DFT results

hexagonal Cs$_{2}$Mo$_{3}$O$_{9}$(TeO$_{3}$) (P6$_{3}$) / r²SCAN / energy offset between the first and second valence bands: 0.00 eV
monoclinic C$_{16}$H$_{18}$ (C2/c) / r2SCAN+rVV10 / energy offset between the first and second valence bands: 0.00 eV
orthorhombic NbAsPCl$_{13}$ (Cmc2$_{1}$) / r2SCAN+rVV10 / energy offset between the first and second valence bands: 0.00 eV
monoclinic ZnWO$_{4}$ (P2$_{1}$/c) / r²SCAN / energy offset between the first and second valence bands: 0.52 eV